Simulation summary

Q: What does HISS give for tetragonal Mn2Sr2OSe2F2 (I4/mmm)?
A: The calculated band gap is 3.50 eV.